First-principles data

Q: What does ωB97X-D3(BJ) give for gaseous nBu⁻ (singlet, anion of: butyl radical) (remark: the ion is at best metastable)?
A: The least positive Hirshfeld charge on one CH2 group is -0.64 e, the most positive Hirshfeld charge on one CH2 group is -0.11 e and the Hirshfeld charge on the CH3 group is -0.08 e.